With r²SCAN, we obtain for platinum gold hydride (Pt$_2$AuH$_2$) (I4/mmm) a net spin moment of 0.00 μ_B/atom.

With GGA-PBEsol, we obtain for praseodymium nickel germanide (Pr$_2$Ni$_3$Ge$_5$) (Ibam) (remark: 4f moments left out) a net spin moment of 0.00 μ_B/atom.

Calculations on titanium vanadium oxide (Ti$_3$VO) (Pm-3m) with r²SCAN (remark: the magnetic order is undecided) yield a net spin moment of 0.00 μ_B/atom.

Calculations on titanium niobium oxide (Ti$_3$NbO) (Pm-3m) with r²SCAN yield a net spin moment of 0.00 μ_B/atom.

With r2SCAN+rVV10, we obtain for barium indium oxide (Ba$_9$In$_3$O$_2$) (P-3m1) (remark: the magnetic order is undecided) a net spin moment of 0.02 μ_B/atom.

Calculations on calcium pyrotantalate (Ca$_2$Ta$_2$O$_7$) (P2$_1$/c) with r²SCAN yield a net spin moment of 0.00 μ_B/atom.

Calculations on Zr$_6$NiGa$_2$ intermetallic (P-62m) with r²SCAN yield a net spin moment of 0.08 μ_B/atom.

With r2SCAN+rVV10, we obtain for ordered Y$_2$Te$_{2.5}$S$_{0.5}$ (C2/m) a net spin moment of 0.00 μ_B/atom.